Simulation summary

We ran PBEsol on the Cd3SSeTe(11-20) surface (P3m1) (t_film = 8.7 Å) and found that its E_vac − E_CBM is 4.2 eV.
When the HfSnS4(110) surface (I4_1/a) (t_film = 8.8 Å) is calculated with PBE, the E_vac − E_CBM is 5.0 eV.
When the Ga6P3Sb2As(100) surface (C2) (t_film = 12.3 Å) is calculated with HSE06@PBE, the E_vac − E_CBM is 3.8 eV.
We ran LDA on the hafnium(IV) silicate(010) surface (Cmmm) (t_film = 12.9 Å) and found that its E_vac − E_CBM is 6.1 eV.
When the (11-20) surface of Li5Cl3Br2 (R-3m) (3.6 Å film) is calculated with HSE06, the E_vac − E_CBM is 1.6 eV.
When the ordered PbS0.5Se0.5(11-20) surface (P3m1) (t_film = 5.0 Å) is calculated with PBE, the E_vac − E_CBM is 2.8 eV.
We ran LDA on the (111) surface of vacancy-ordered double perovskite Rb2SnBr6 (Fm-3m) (12.7 Å film) and found that its E_vac − E_CBM is 5.3 eV.
We ran r2SCAN on the Zr2SnSiO8(100) surface (I-4m2) (t_film = 10.2 Å) and found that its E_vac − E_CBM is 4.1 eV.